Simulation summary

r2SCAN gives the (-311) interface between twin-related β-Ga2O3 domains (remark: not checked against measurements) a grain boundary energy of 1.022 J/m² and an excess volume per area of 0.24 Å.

HSE06 gives an O vacancy near the interface of amorphous SiO2 on amorphous InGaZnO4 (6.4 Å into the amorphous InGaZnO4 from interface 1, at a site bonded to 1 Ga + 1 In + 1 Zn) (remark: one site in one model; a nearby site is lower; a lower state of another sort isn't counted; a lower structure may be missing; this method missed its lab check) an effective correlation energy U (charge +1) of -0.93 eV.